With r2SCAN, we obtain for Ru diffusion along the coincidence interface of Cu(111) with Ru(0001) (coincidence lattice with 13:12 surface cells, θ = 16.1°, ε(Ru) = -2.7%, -2.7%) (remark: this method missed its lab check; an idealized interface) a relative energy of substitutional Ru, referenced to the most stable Ru state there of 0.00 eV and an E(Ru_Cu + V_Cu pair) − E(most stable Ru state there) of 0.79 eV.